Computed values

Q: What does r2SCAN give for the (110) surface of Ti4P3 (space group I-43d) (ending in half a plane of P over TiP)?
A: The P surface-atom displacement along the outward normal, referenced to the slab center is -0.05 Å.

Q: What does r2SCAN give for a (110)-oriented half-Heusler HfRhSb surface (space group F4̄3m) (HfRhSb-terminated, with HfRhSb beneath)?
A: The Hf surface-atom displacement along the outward normal, referenced to the slab center is -0.14 Å, the Rh surface-atom displacement along the outward normal, referenced to the slab center is -0.15 Å and the Sb surface-atom displacement along the outward normal, referenced to the slab center is 0.19 Å.

Q: What does r²SCAN+rVV10 give for a (001)-oriented Sc₂TeS₂ surface (space group Immm) (terminated by half a layer of Te, with Sc beneath)?
A: The Te surface-atom displacement along the outward normal, referenced to the slab center is -0.10 Å.

Task: estimate the r2SCAN result for a (101̄0)-oriented Zr₃Ru₃Ge₂Si surface (space group P6̄2m) (Zr-terminated, with Ge beneath).
Answer: Zr surface-atom displacement along the outward normal, referenced to the slab center -0.18 Å

Task: estimate the r²SCAN+rVV10 result for the (201) surface plane of massicot (lead monoxide) (Pb-terminated, with half a layer of O and Pb beneath).
Answer: Pb surface-atom displacement along the outward normal, referenced to the slab center -0.12 Å

Q: What does r2SCAN give for the (110) surface of CaFe4Al8 (space group I4/mmm) (ending in half a plane of CaFe2 over 2 Al)?
A: The Ca surface-atom displacement along the outward normal, referenced to the slab center is 0.13 Å and the Fe surface-atom displacement along the outward normal, referenced to the slab center is -0.17 Å.

Q: What does r²SCAN+U give for a (101̄)-oriented BaMn₂O(PO₄)₂ surface (space group C2) (O-terminated, with O and O beneath)?
A: The O surface-atom displacement along the outward normal, referenced to the slab center is -0.41 Å.

Q: What does r2SCAN give for a (100)-oriented CoAl₂Si₂ surface (space group C2/m) (terminated by 2 Al, with Si beneath)?
A: The Al surface-atom displacement along the outward normal, referenced to the slab center is 0.02 Å.

Q: What does r2SCAN give for a (100)-oriented Ni₃Pt₅ surface (space group P4/mmm) (terminated by half a layer of Ni₂Pt₂, with NiPt₃ beneath)?
A: The Ni surface-atom displacement along the outward normal, referenced to the slab center is -0.26 Å and the Pt surface-atom displacement along the outward normal, referenced to the slab center is -0.45 Å.

Task: estimate the r2SCAN result for a (121)-oriented scandium orthoaluminate perovskite surface (space group Pnma) (O-terminated, with 2 O, O and O beneath).
Answer: O surface-atom displacement along the outward normal, referenced to the slab center -0.03 Å

Task: estimate the r2SCAN result for a (001)-oriented CsMgCl₃·6H₂O surface (space group C2/c) (terminated by half a layer of CsCl₂, with H beneath).
Answer: Cs surface-atom displacement along the outward normal, referenced to the slab center 0.13 Å

Q: What does r2SCAN give for a (100)-oriented YVB₄ surface (space group Pbam) (terminated by B (out of YVB₂), with B, YVB (out of YVB₂) and B beneath)?
A: The B surface-atom displacement along the outward normal, referenced to the slab center is -0.25 Å.